DFT results

C3 Mo1 N1 Ti3 (Amm2, No. 38) was studied in DFT (PBEsol), where its DOS within ~0.2 eV of EF equals 0.370 states/eV per atom, its isotropic shear modulus μ (Hill approximation) equals 206.1 GPa, its VRH-averaged elastic modulus E equals 502.2 GPa, its Poisson's ratio νH in the Hill approximation equals 0.218, its longitudinal acoustic velocity (polycrystalline average) equals 9.648 km/s and its speed of sound (shear waves, polycrystal) equals 5.792 km/s. O1 Sc3 Sn1 (Pm-3m, No. 221) was studied in r2SCAN meta-GGA, where its lattice parameter along the a axis equals 4.434 Å, its theoretical density equals 5.136 g cm⁻³ and its mean nearest-neighbor separation equals 2.400 Å. Within r²SCAN+D3(BJ), In2GaAl2Sb5 (I-4m2) is found to have a V/N of 31.0 Å^3/atom. Within RPA@r²SCAN, B1 Li2 O4 Sc1 (I-4, No. 82) is found to have a ΔHf of -2.76 eV/atom.